Calculated properties

With DFT-PBEsol, we obtain for PdPtNi6 [P-6m2, no. 187] (spins alternating (0001) planes) a spin polarisation near the Fermi level of -2.85 %, a largest spin moment on one atom of 0.239 μB and an energy relative to the ferromagnetic start of 51.92 meV per Ni atom.
With DFT-PBEsol, we obtain for Ba2IrScO6 [P4/mmm, no. 123] (P4/mmm order with 67% unlike pairs) (remark: doubtful) a spin polarisation near the Fermi level of -2.58 % and an energy relative to the Fm-3m order of 55.19 meV/atom.